First-principles data

Q: What does HISS give for a substitutional nitrogen impurity (N_O) in low-density (5.53 g cm⁻³) amorphous InGaZnO4 (oxygen position formerly bound to one gallium (1.90 Å) and three indium atoms (2.25, 2.25, 2.32 Å)) (remark: a learned potential made the glass; not checked against measurements, and a related check on crystals missed; one site in one model)?
A: The transition level below conduction band (+1/-1) is 1.06 eV and the transition level above valence band (+1/-1) is 2.36 eV.